DFT results

r2SCAN meta-GGA run on near-interface N_O with added H in a-SiO2/a-InGaZnO4 (model 2), at a depth of 1.8 Å in amorphous SiO2 from interface 1 (remark: one site in one model; a metastable level in HSE06; the passivant doesn't stay bonded at the defect; the same calculation in HSE06 missed its lab check) finished: ε(+2/+1) − E_VBM, a-InGaZnO4 = 0.06 eV
HSE06 hybrid DFT run on O vacancy with 2 added H atoms near the amorphous Al2O3/amorphous InGaZnO4 interface, at a depth of 6.6 Å in amorphous InGaZnO4 from interface 2 (remark: one site in one model; the glass itself may hold the carrier; the passivant doesn't stay bonded at the defect; a nearby site is lower; a lower state of another sort isn't counted; includes a wider rearrangement of the stack; an unsure charge correction; this method missed its lab check) finished: ε(+4/+2) − E_VBM, a-InGaZnO4 = 2.56 eV